Calculated properties

DFT (PBE) run on orthorhombic WMo2ReS8 (space group Pmm2, no. 25), point defect Bi_Mo (site 2 of 2), site fraction 1/4 finished: D(E) averaged from about 0.4 eV below to about 0.4 eV above E_F = 0.410 states/eV per atom
DFT (r2SCAN) run on monoclinic ordered WGe0.5Si1.5 (space group P2/m, no. 10), neutral point defect Ge_Si (next to 1 Ge, 4 Si and 5 W), 24 atoms/cell finished: D(E) averaged from about 0.4 eV below to about 0.4 eV above E_F = 0.129 states/eV per atom
GFN1-xTB (tight binding) run on trigonal Si2CGe (space group P3m1, no. 156), neutral point defect V_C (site 1 of 3), 36 atoms/cell finished: D(E) averaged from about 0.4 eV below to about 0.4 eV above E_F = 0.166 states/eV per atom
DFT (PBEsol) run on tetragonal LaPd2Sb2 (space group P4/nmm, no. 129), neutral point defect O_i, 30 atoms/cell finished: D(E) averaged from about 0.4 eV below to about 0.4 eV above E_F = 0.420 states/eV per atom
DFT (r2SCAN) run on orthorhombic ordered SnS1.5Te0.5 (space group Ima2, no. 46), neutral point defect O_i, 24 atoms/cell (remark: doubtful: the average over energy may be far from the value at the Fermi level itself, and can even change the other way) finished: D(E) averaged from about 0.4 eV below to about 0.4 eV above E_F = 0.081 states/eV per atom
DFT (LDA) run on trigonal ditantalum nitride (space group P-31m, no. 162), neutral point defect H_i, 27 atoms/cell finished: D(E) averaged from about 0.4 eV below to about 0.4 eV above E_F = 0.379 states/eV per atom
PBE+D3(BJ) run on Ag (space group Fm-3m) finished: D(E) averaged from about 0.4 eV below to about 0.4 eV above E_F = 0.293 states/eV per atom
TPSS run on B19 Mg0.5Cd0.5 (remark: doubtful) finished: D(E) averaged from about 0.4 eV below to about 0.4 eV above E_F = 0.286 states/eV per atom
DFT (r2SCAN) run on Nb3CN2 (space group Amm2), neutral C interstitial, 30-atom cell finished: D(E) averaged from about 0.4 eV below to about 0.4 eV above E_F = 0.233 states/eV per atom
r2SCAN+rVV10 run on monoclinic ordered Hf0.5Ti0.5Si2 (space group P2/c, no. 13), neutral point defect Ti_Hf, 24 atoms/cell finished: D(E) averaged from about 0.4 eV below to about 0.4 eV above E_F = 0.321 states/eV per atom
DFT (PBE) run on YCI, neutral point defect V_C in a sheet, 24 atoms/cell finished: D(E) averaged from about 0.4 eV below to about 0.4 eV above E_F = 0.234 states/eV per atom
DFT (LDA) run on orthorhombic ZrMoIr2Si2 (space group Pmc21, no. 26) finished: D(E) averaged from about 0.4 eV below to about 0.4 eV above E_F = 0.510 states/eV per atom
DFT (PBEsol) run on Ta2WMoC4 (space group C2) finished: D(E) averaged from about 0.4 eV below to about 0.4 eV above E_F = 0.529 states/eV per atom
r2SCAN+rVV10 run on TiZrN2 (space group P4/mmm), neutral O interstitial, 32-atom cell finished: D(E) averaged from about 0.4 eV below to about 0.4 eV above E_F = 0.393 states/eV per atom
DFT (PBEsol) run on Ti6BGa2 (space group P-62m) finished: D(E) averaged from about 0.4 eV below to about 0.4 eV above E_F = 1.060 states/eV per atom
DFT (PBEsol) run on orthorhombic V2AlO4 (space group Imma, no. 74) finished: D(E) averaged from about 0.4 eV below to about 0.4 eV above E_F = 0.483 states/eV per atom, spin polarization near E_F = 88.81 %, maximum local spin moment = 1.806 Bohr magnetons